DFT results

## Al-terminated θ-CuAl2(110) / L12 Al3Sc(111) junction, listed from the bottom up, matched at 4:3 surface cells, strained by up to 2.1%, close-packed rows parallel
r2SCAN + Landauer transport results
remark: this method missed its lab check on sharp joins of pure metals; an idealized interface
areal resistance: 1.79 fΩ m²
mean electron reflection coefficient for incidence from the bottom CuAl₂ layer: 65.9 %
average reflection probability of electrons arriving from the overlying Al₃Sc: 44.2 %
Landauer conductance per unit area: 0.3075 ×10¹⁵ S/m²

## Σ31 (651)[-111] symmetric tilt grain boundary in fcc Al
LAK + Landauer transport results
remark: the same calculation in r2SCAN missed its lab check
areal resistance: 0.332 fΩ m²
mean electron reflection probability: 30.8 %
Landauer conductance per unit area: 0.9291 ×10¹⁵ S/m²

## C54 TiSi2(001) / C11b WSi2(110) junction, listed from the bottom up, strained by up to 2.7%, close-packed rows parallel, with a the shortest axis and c the longest
PBEsol + spin-orbit coupling + Landauer transport results
remark: the same calculation in r2SCAN missed its lab check on sharp joins of pure metals; an idealized interface; sensitive to the cell, as the crystal has few channels
areal resistance: 8.63 fΩ m²
mean electron reflection coefficient for incidence from the bottom TiSi₂ layer: 86.2 %
average reflection probability of electrons arriving from the overlying WSi₂: 45.7 %
Landauer conductance per unit area: 0.07644 ×10¹⁵ S/m²

## asymmetric 44.4° grain boundary (1 -11 5)/(-1 -1 1) (Σ21) in fluorite PtAl2
LAK + Landauer transport results
remark: the same calculation in r2SCAN missed its lab check on pure metals' clean boundaries; may not be converged
areal resistance: 1.01 fΩ m²
mean probability of electron backscattering into the (1 1̄1 5) grain for incidence from that grain: 48.0 %
mean probability of electron backscattering into the (1̄ 1̄ 1) grain for incidence from that grain: 48.4 %
Landauer conductance per unit area: 0.4782 ×10¹⁵ S/m²